crystal; system; theory; remark; log10 of net reaction events per site per second at 150 °C, disregarding competing reactions; log10 of net reaction events per site per second at 250 °C, disregarding competing reactions; log10 of net reaction events per site per second at 350 °C, disregarding competing reactions; log10 of net reaction events per site per second at 450 °C, disregarding competing reactions
H-terminated Ru(0001) with one H atom in every fcc hollow; reaction MoOCl4 → MoOCl3* + Cl*, surface cell area 1.01 nm², p = 10 Pa; transition-state theory on optB88-vdW//r²SCAN+rVV10; "r2SCAN+rVV10 missed its lab check on sticking probabilities; another reaction may be faster; crowded by its periodic images; the adsorbed molecule is an ion; the product can fall back, so it assumes a further step that takes 1 s; the saddle may be that of another motion"; -10.1; -10.5; -10.7; -10.8